{"compound": "Ag3F12Sb", "space_group": "P-1", "system": "neutral vacant F site (Va_F) (site 6 of 6), 32-atom supercell, elemental reference states", "method": "BEEF-vdW", "remark": "doubtful: it includes the strain energy of another functional's geometry", "ΔEf [eV]": 2.91}
{"compound": "Mo5TaV4", "space_group": "P4/mmm", "system": "(110) facet, film 8.7 angstroms in thickness", "method": "DFT (LDA)", "E_vac − EF [eV]": 4.44}
{"compound": "Ti4SnSiN2", "space_group": "P-6m2", "system": "C substituting for N, 1 in 8", "method": "PET-OMat-S (machine-learned potential)", "ΔE_sub [eV]": 1.39}
{"compound": "Cs2NaAlF6", "space_group": "Fm-3m", "method": "AK13", "computed largest gap near EF [eV]": 10.55, "computed E_gap (HOMO-LUMO) [eV]": 10.55}